DFT results

We ran r2SCAN on a Ga atom (bonded to 4 O at 1.82 to 1.88 Å) (the higher in coupling of 2 such) in low-density a-InGaZnO₄ (ρ = 4.75 g/cm³) (defect-free, melt-quenched sample 7) (remark: such values missed their lab check; a learned potential made the glass) and found that its quadrupole coupling C_Q of ⁷¹Ga is 14.0 MHz and its field-gradient asymmetry η is 0.54.